Calculations on gaseous ZnMe2(thf) (name: dimethyl(tetrahydrofuran)zinc) with binary-encounter-Bethe (BEB) theory on G0W0 levels//ωB97X-D3(BJ) (remark: not checked against measurements) yield a σ_ion (total, electron impact, 70 eV) of 21.9 Å², a σ_ion (total, electron impact, 100 eV) of 21.7 Å², a σ_ion (total, electron impact, 200 eV) of 17.9 Å², a σ_ion (total, electron impact, 500 eV) of 11.0 Å² and a σ_ion (total, electron impact, 1000 eV) of 6.87 Å².
Calculations on gaseous FeH2(CO)2 (name: dicarbonyldihydridoiron) with binary-encounter-Bethe (BEB) theory on G0W0 levels//ωB97X-D3(BJ) (remark: not checked against measurements) yield a σ_ion (total, electron impact, 70 eV) of 10.6 Å², a σ_ion (total, electron impact, 100 eV) of 10.8 Å², a σ_ion (total, electron impact, 200 eV) of 9.35 Å², a σ_ion (total, electron impact, 500 eV) of 6.00 Å² and a σ_ion (total, electron impact, 1000 eV) of 3.79 Å².
Calculations on gaseous Ga(EtCp) (name: (ethylcyclopentadienyl)gallium) with binary-encounter-Bethe (BEB) theory on G0W0 levels//ωB97X-D3(BJ) (remark: not checked against measurements) yield a σ_ion (total, electron impact, 70 eV) of 21.4 Å², a σ_ion (total, electron impact, 100 eV) of 20.6 Å², a σ_ion (total, electron impact, 200 eV) of 16.3 Å², a σ_ion (total, electron impact, 500 eV) of 9.71 Å² and a σ_ion (total, electron impact, 1000 eV) of 5.97 Å².
Calculations on gaseous SnH3(iPr) (name: trihydrido(isopropyl)tin) with binary-encounter-Bethe (BEB) theory on G0W0 levels//ωB97X-D3(BJ) (remark: not checked against measurements) yield a σ_ion (total, electron impact, 70 eV) of 14.4 Å², a σ_ion (total, electron impact, 100 eV) of 13.6 Å², a σ_ion (total, electron impact, 200 eV) of 10.3 Å², a σ_ion (total, electron impact, 500 eV) of 5.85 Å² and a σ_ion (total, electron impact, 1000 eV) of 3.49 Å².